Computed values

| formula | case | functional | remark | IR intensity per cell from the dynamic dipole normal to the surface [km/mol] |
|---|---|---|---|---|
| SiO2(101) (α-cristobalite, 4.9 single silanols/nm²) | band of the In-O stretch of OH bonded to In (one mode per cell) at the reacting site after the step In-O-H* + HfCl4 → In-O-HfCl3* + HCl (earlier: InMe3 binds at O-H and loses Me as CH4, then H2O replaces the grafted group's Me with OH, releasing CH4 (twice)), 1.6 nm² cell | r²SCAN+rVV10 | not checked against measurements; the product may have lower forms | 0.8 |